1. Ba2AgGe3 (Fmmm): r2SCAN ε1 at 633 nm 6.8, ε2 at 633 nm 15
2. HfMnFeAl (F-43m): r2SCAN computed band-gap energy (incl. SOC) 0.00 eV
3. HfNb2Fe (Cmcm): r2SCAN computed band-gap energy (incl. SOC) 0.00 eV
4. Y3ZrNi8 (R3m): r2SCAN abs. cross section per particle volume (small sphere in water, 400–700 nm) 14 μm²/μm³, abs. cross section per particle volume (small sphere in water, 700–1350 nm) 3.6 μm²/μm³
5. In2GeTe6 (C2/c): r2SCAN+rVV10 electron effective mass at 6° from the a axis 0.31 m0, electron m* (∥ b) 1.3 m0, conduction-band effective mass at 6° from the normal to the (001) plane 2.0 m0
6. Cu2GaAlO2(AsO4)2 (P2_1): r2SCAN E_f -1.63 eV atom⁻¹
7. Mn3Fe2SiC (Cmcm): r2SCAN Fermi-level DOS projected onto Mn 3d orbitals (per eV per Mn atom) 0.37, Fermi-level DOS projected onto Fe 3d orbitals (per eV per Fe atom) 0.46, Fermi-level DOS projected onto Si 3p orbitals (per eV per Si atom) 0.14, Fermi-level DOS projected onto C 2p orbitals (per eV per C atom) 0.12
8. SrCa6La (C2/m): r2SCAN 5d orbital population per La atom (occupied states) 3.1, barycentre of the filled part of the La 5d band referenced to the Fermi energy -0.71 eV, 4f orbital population per La atom (occupied states) 0.033